First-principles data

[SevenNet-l3i5 (machine-learned potential)] Mg4HfTiO8 (C2/m), neutral Ti-on-Mg antisite (4-fold site), 28-atom cell, from the pure elements: formation energy = 1.08 eV
[DFT (r2SCAN)] WCr2Si6 (C222), neutral W vacancy, 36-atom cell, from the pure elements (remark: doubtful: it includes the strain energy of another functional's geometry): formation energy = 2.78 eV
[PET-OMat-S (machine-learned potential)] MgYAuPb (I-4m2, no. 119), Mg_Pb (q = 0), referenced to the elemental phases, 32 atoms per supercell, biaxial ε_∥ = -1% in (001): formation energy = 0.25 eV
[DFT (PBEsol)] WRe3B8 (Cm, no. 8), Va_Re (q = 0) (site 1 of 2), supercell size: 24 atoms, reference: pure elements: formation energy = 5.86 eV